PBEsol on HSE06 geometries gives the complex formed by a Cl atom occupying an O lattice site and an O vacancy defect in monoclinic ZrO2 (P21/c, monoclinic) (charge 0, spin 1/2, on the O site with 3 Zr at a mean 2.09 Å and the O site with 3 Zr at a mean 2.09 Å, about C1 symmetry, nucleus: Zr with 5 O at 2.11 to 2.34 Å and 1 Cl at 2.42 Å, with the most spin) (remark: hardly checked against measurements for such a metal; much of the isotropic part may be the PAW potential's error; the isotropic part is numerically unsure by about 3 MHz; the orbital term is left out, and may be large; the isotropic part lacks core polarization) an isotropic ⁹¹Zr hyperfine coupling a of 27.7 MHz. HSE06 gives the complex formed by an Al atom occupying a Zr lattice site and an O vacancy defect in ordered Hf0.5Zr0.5O2 (Pc, monoclinic) (polar orthorhombic phase, Hf and Zr in alternate (001) planes, charge 0, spin 1/2, on the O site with 2 Hf and 2 Zr at a mean 2.19 Å, about C1 symmetry, nucleus: Zr with 6 O at 2.04 to 2.24 Å, with the most spin) (remark: hardly checked against measurements for such a metal; much of the isotropic part may be the PAW potential's error; the isotropic part is numerically unsure by about 3 MHz; the orbital term is left out, and may be large; the isotropic part lacks core polarization) an isotropic ⁹¹Zr hyperfine coupling a of -84.8 MHz.